First-principles data

Q: What does PBEsol give for a neutral Ca-on-Zn antisite in BaCa2ZnSe4 (Cmcm) (32-atom cell, from the pure elements)?
A: The formation energy is -1.30 eV.